DFT results

formula & case & functional & remark & result \\
\hline
O* on Al/Ir-terminated IrAl(110) & 2.0 O/nm², most stable site & rev-vdW-DF2 & - & vibrational frequency of O in the fixed host (lowest of three modes) 253 cm⁻¹; vibrational frequency of O in the fixed host (middle of three modes) 429 cm⁻¹; vibrational frequency of O in the fixed host (highest of three modes) 487 cm⁻¹ \\
atomic O on the Al/Co-terminated CoAl(110) surface & 1.5 O atoms/nm², most stable site & rev-vdW-DF2 & - & vibrational frequency of O in the fixed host (lowest of three modes) 284 cm⁻¹; vibrational frequency of O in the fixed host (middle of three modes) 458 cm⁻¹; vibrational frequency of O in the fixed host (highest of three modes) 495 cm⁻¹ \\
oxygen interstitial in the subsurface region of Al$_3$Ti(110) (Al-terminated) & 1.4 O atoms/nm², lowest-energy site within 2.15 Å below the surface & rev-vdW-DF2 & - & vibrational frequency of O in the fixed host (lowest of three modes) 251 cm⁻¹; vibrational frequency of O in the fixed host (middle of three modes) 376 cm⁻¹; vibrational frequency of O in the fixed host (highest of three modes) 466 cm⁻¹ \\
interstitial O in the subsurface of Ni/Si-terminated NiSi(111) & axes b < a < c, the most weakly bound atom of an adsorbed layer of 5.2 O atoms/nm² (4 per cell), with the others left on the surface, most stable site up to 2.15 Å deep & rev-vdW-DF2 & the layer reconstructs the surface, and other reconstructions may be lower & vibrational frequency of O in the fixed host (lowest of three modes) 452 cm⁻¹; vibrational frequency of O in the fixed host (middle of three modes) 483 cm⁻¹; vibrational frequency of O in the fixed host (highest of three modes) 631 cm⁻¹ \\
one additional O atom incorporated in an amorphous Ta$_{50}$Si$_{20}$N$_{30}$ matrix & single cell, lowest-energy site, Ta neighbors at 2.04, 2.13, 2.22 and 2.43 Å & DFT (r2SCAN) & a learned potential made the glass & vibrational frequency of O in the fixed host (lowest of three modes) 261 cm⁻¹; vibrational frequency of O in the fixed host (middle of three modes) 427 cm⁻¹; vibrational frequency of O in the fixed host (highest of three modes) 479 cm⁻¹ \\
one additional O atom incorporated in an amorphous Ta$_{50}$C$_{25}$N$_{25}$ matrix & 1.94, 2.16 and 2.17 Å from nearby tantalum atoms, at the highest TS of one cell's lowest-barrier percolating path & DFT (r2SCAN) & a learned potential made the glass; no mode is imaginary here, as the unstable one also moves the host & vibrational frequency of O in the fixed host (lowest of three modes) 338 cm⁻¹; vibrational frequency of O in the fixed host (middle of three modes) 417 cm⁻¹; vibrational frequency of O in the fixed host (highest of three modes) 656 cm⁻¹ \\
atomic O on the Si-terminated C54-TiSi2(111) surface & axes a < b < c, 1.5 O atoms/nm², most stable site & rev-vdW-DF2 & the clean surface is partly reconstructed & vibrational frequency of O in the fixed host (lowest of three modes) 164 cm⁻¹; vibrational frequency of O in the fixed host (middle of three modes) 442 cm⁻¹; vibrational frequency of O in the fixed host (highest of three modes) 667 cm⁻¹ \\
activated complex for oxygen diffusion into the silicon-terminated (10$\bar{1}$2) face of NbSi$_2$ & 4.9 at./nm² of adsorbed O (5 per simulation cell), path linking the weakest-bound atom's most stable surface and subsurface (to 2.15 Å depth) sites, others as surface spectators & rev-vdW-DF2 & the saddle leads to a state with another adatom moved & vibrational frequency of O in the fixed host (lower of two modes across the path) 382 cm⁻¹; vibrational frequency of O in the fixed host (higher of two modes across the path) 592 cm⁻¹ \\
one additional O atom incorporated in an amorphous Ta$_{36}$Si$_{14}$N$_{50}$ matrix & in one cell, at the highest saddle of the easiest endless path, with nearby atoms Si 1.67, Ta 2.02, Ta 2.08 Å away & DFT (r2SCAN) & a learned potential made the glass; no mode is imaginary here, as the unstable one also moves the host & vibrational frequency of O in the fixed host (lowest of three modes) 233 cm⁻¹; vibrational frequency of O in the fixed host (middle of three modes) 621 cm⁻¹; vibrational frequency of O in the fixed host (highest of three modes) 705 cm⁻¹ \\
atomic O on the ferromagnetic Ni(111) surface & 2.1 O atoms/nm², most stable site & rev-vdW-DF2 & - & vibrational frequency of O in the fixed host (lowest of three modes) 399 cm⁻¹; vibrational frequency of O in the fixed host (middle of three modes) 400 cm⁻¹; vibrational frequency of O in the fixed host (highest of three modes) 490 cm⁻¹ \\
subsurface interstitial O under the Cu(110) surface & 1.8 O atoms/nm², most stable site up to 2.15 Å deep & rev-vdW-DF2 & - & vibrational frequency of O in the fixed host (lowest of three modes) 289 cm⁻¹; vibrational frequency of O in the fixed host (middle of three modes) 341 cm⁻¹; vibrational frequency of O in the fixed host (highest of three modes) 430 cm⁻¹ \\
an extra O atom in amorphous Ta4N & in one cell, at the most stable site, with nearby atoms Ta 2.02, Ta 2.05, Ta 2.09, Ta 2.14 Å away & DFT (r2SCAN) & a most stable site has a host atom moved to another place, and a lower one may have been missed; a learned potential made the glass & vibrational frequency of O in the fixed host (lowest of three modes) 366 cm⁻¹; vibrational frequency of O in the fixed host (middle of three modes) 463 cm⁻¹; vibrational frequency of O in the fixed host (highest of three modes) 645 cm⁻¹ \\
transition-state structure for O diffusing into the Pd(111) slab & θ_O = 1.7 atoms/nm², between the lowest surface minimum and the lowest subsurface minimum at depth ≤ 2.15 Å & rev-vdW-DF2 & - & vibrational frequency of O in the fixed host (lower of two modes across the path) 319 cm⁻¹; vibrational frequency of O in the fixed host (higher of two modes across the path) 477 cm⁻¹ \\
the transition state for diffusion of O into the Si-terminated TaSi2(10-12) surface & 1.0 O atoms/nm², between its most stable site up to 2.15 Å deep and that 2.15 to 4.3 Å deep & rev-vdW-DF2 & - & vibrational frequency of O in the fixed host (lower of two modes across the path) 540 cm⁻¹; vibrational frequency of O in the fixed host (higher of two modes across the path) 669 cm⁻¹ \\
one additional O atom incorporated in an amorphous Ru$_{70}$Ta$_{30}$ matrix & in one cell, at the most stable site, with nearby atoms Ta 2.10, Ta 2.16, Ta 2.16, Ta 2.18, Ru 2.28 Å away & DFT (r2SCAN) & a most stable site has a host atom moved to another place, and a lower one may have been missed; a learned potential made the glass & vibrational frequency of O in the fixed host (lowest of three modes) 356 cm⁻¹; vibrational frequency of O in the fixed host (middle of three modes) 420 cm⁻¹; vibrational frequency of O in the fixed host (highest of three modes) 475 cm⁻¹ \\
transition state for diffusion of O into the Al-terminated θ-CuAl2(001) surface & θ_O = 1.4 atoms/nm², between the lowest surface minimum and the lowest subsurface minimum at depth ≤ 2.15 Å & rev-vdW-DF2 & - & vibrational frequency of O in the fixed host (lower of two modes across the path) 387 cm⁻¹; vibrational frequency of O in the fixed host (higher of two modes across the path) 491 cm⁻¹ \\